Calculated properties

Formula; Symmetry; Case; Theory; Remark; Result
NaNbCl6; -; sheet, +1.5% biaxial strain in its plane; PET-OMat-S (machine-learned potential); without LO-TO splitting; highest zone-center phonon frequency 385 cm⁻¹
GaTiO₃; Pm3̄m; -; GGA-PBEsol; -; volume 11 Å³ per atom